First-principles data

When a sulfur-for-oxygen substitution (SO) in β-gallium sesquioxide (charge +3, spin 1/2, on the O site with 3 Ga at a mean 1.91 Å, about C1 symmetry, nucleus: Ga with 5 O at 1.89 to 2.03 Å and 1 S at 2.51 Å, 2.51 Å from the atom with the most spin) is calculated with r²SCAN on HSE06 geometries (remark: this charge is never the stable one), the atomic spin population (Voronoi partitioning) is 0.010 electrons.
We ran hybrid DFT (HSE06) on Al on Sn's site next to Ta on Sn's site in rutile SnO2 (P42/mnm) (charge +1, spin 1/2, about Cs symmetry, nucleus: O with 1 Al at 2.03 Å and 2 Sn at 2.21 to 2.25 Å, with the most spin) and found that its ¹⁷O A-tensor eigenvalue of smallest magnitude is 74.2 MHz, its ¹⁷O A-tensor eigenvalue of intermediate magnitude is 75.9 MHz, its largest-magnitude principal value of the ¹⁷O hyperfine tensor is -311 MHz and its core contribution to the ¹⁷O Fermi contact term is 111 MHz.
When the Ti(CH3)Cl3 adsorbate on the Si termination of TiSi2(111) (C54 structure) with an existing iodine adlayer of 5.9 atoms nm⁻² (1.36 nm² cell) is calculated with RPBE//rev-vdW-DF2 (remark: the layer has a lower arrangement that the search missed; a rough estimate, and no saddle; the path's top lies elsewhere), the molecular penetration barrier of the covering layer, gas-phase reference is 2.57 eV.
We ran r²SCAN on HSE06 geometries on a carbon-on-silicon antisite next to a vanadium-for-silicon substitution in 4H-carborundum (4H polytype, charge -1, spin 1, on the quasi-cubic site of Si and the quasi-cubic site of Si, about C1 symmetry, nucleus: Si with 4 C at 1.83 to 1.90 Å, 3.11 Å from the atom with the most spin) (remark: the isotropic part lacks core polarization) and found that its ²⁹Si a_iso is -18.9 MHz and its ²⁹Si anisotropic hyperfine parameter b (with A∥ = a + 2b) is -0.89 MHz.
We ran harmonic transition-state theory on optB88-vdW//rev-vdW-DF2 on AlHF(a) → AlF(a) + H(a) on the Al-terminated (10-11) face of Ni2Al3 (remark: the same calculation in rev-vdW-DF2 missed its lab check on barriers) and found that its log₁₀ of the forward rate constant kf (s⁻¹) at 200 °C is 9.1, its log₁₀ of the forward rate constant kf (s⁻¹) at 300 °C is 9.8, its log₁₀ of the forward rate constant kf (s⁻¹) at 400 °C is 10.3 and its log10 of the backward rate constant in site⁻¹ s⁻¹ at 300 °C and unit coverages is 7.8.
We ran r²SCAN on HSE06 geometries on a rhodium-for-titanium substitution (RhTi) in rutile (titanium(IV) oxide) (charge 0, spin 1/2, about C2h symmetry, nucleus: O with 2 Ti at 1.93 to 1.98 Å and 1 Rh at 1.98 Å, 1.98 Å from the atom with the most spin, mean of 2 alike) (remark: in a test radical the isotropic part was over 25% off the all-electron value) and found that its isotropic ¹⁷O HFCC is -6.87 MHz and its axial component of the ¹⁷O hyperfine tensor, (A∥ − A_iso)/2 is -9.33 MHz.
We ran LAK on r²SCAN geometries on an O atom (bonded to 1 Ga and 2 Zn; 3.48 Å from the defect) at an O vacancy holding two H (charge 0; as two H on metals; the missing O was bonded to 4 Zn; nearest metals Zn at 1.6 Å, Zn at 1.8 Å, Zn at 2.3 Å, Zn at 2.6 Å and Zn at 3.4 Å) in a-Ga-Zn-O (cation ratio Ga:Zn = 1:2) (remark: such values missed their lab check; a learned potential made the glass) and found that its ¹⁷O quadrupole coupling C_Q (eQV_zz/h) is 4.55 MHz.
When the band of the Si-O stretch of OH bonded to Hf and Si (one mode per cell) at the reacting site after the step Ge-O-H* + HfCl4 → Ge-O-HfCl3* + HCl (earlier: GeCl4 binds at O-H and loses Cl as HCl, then H2O replaces the grafted group's Cl with OH, releasing HCl (three times)) on α-cristobalite SiO2(101) with a single-silanol density of 4.9 nm⁻² (1.6 nm² cell) is calculated with DFT (PBEsol) (remark: such values missed their lab check in r2SCAN+rVV10; the product may have lower forms; less sure, as it couples to atoms that were held), the vibrational frequency in the harmonic approximation is 781 1/cm.